crystal; system; theory; initial-state Bader charge of Rh (no core hole) [e]; Bader charge on core-ionised Rh, counting the hole's positive charge [e]
clean Rh(111) surface; "surface Rh atom (bonded to 9 Rh, and to N of the adsorbate; 0.1 Å above the adsorbate-free surface's top heavy atom) beside intact adsorbed HNMe2, surface coverage 1.01 nm⁻²"; r²SCAN on r²SCAN+rVV10 geometries; 0.11; -0.02